Simulation summary

Calculations on MgZnO$_2$ [P3m1] with r2SCAN with independent particles and HSE06's gap yield a Abbe number of 25.3, a spread of the onset of absorption between polarisations of 0.25 eV, an electronic permittivity by independent particles of 3.14, a limiting solar efficiency of a film 500 nm thick of 1.1 % and an absorption coefficient at 589 nm of 0.00 per μm.

Calculations on Sr$_5$NbN$_5$ [Pbcm] with DFT (r2SCAN) yield a density of 4.74 g/cm³, an energy above competing phases of -80 meV/atom and a cohesive energy of 4.67 eV/atom.